| Compound | Space group | System | Functional | Remark | Work function [eV] |
|---|---|---|---|---|---|
| MgPtIn | - | (100) film, about 14 Å thick, with Ga for the outermost In | BEEF-vdW | - | 4.07 |
| Sc4S(10-11) surface | R-3m, No. 166 | 11.7-Å-thick slab | HSE12s | - | 2.75 |
| TeAsCl | P3m1, No. 156 | 2D sheet, layer count 3 | r2SCAN+D3(BJ) | doubtful | 3.27 |
| WMoC2 | Imm2 | (100) surface, 4.3 Å film | PBEsol | - | 4.46 |